Calculated properties

HSEsol gives Ca2Sb2O7 (space group #227) a magnetization M of 0.00 Bohr magnetons per atom. r2SCAN meta-GGA predicts that IrZrPr2 (space group #129) (remark: 4f levels left out) has a computed bandgap energy of 0.00 eV. r2SCAN meta-GGA gives the (01-13) surface of KIrSeS (space group P-3m1) (remark: may be polar) a surface energy per unit area of 0.63 J m⁻². the study of adsorption in BEEF-vdW (on RPBE's structures) gives AlFe2Ge(110) (space group #225) a BEEF-vdW error estimate for E_ads(H) of 0.11 eV, a BEEF-vdW error estimate for E_ads(N) of 0.34 eV and a BEEF-vdW error estimate for the adsorption energy of hydrogen relative to that of nitrogen of 0.26 eV.